DFT results

| compound | space group | functional | volume [Å³/atom] |
|---|---|---|---|
| HfTiC | R3m | GGA-PBE | 14.8 |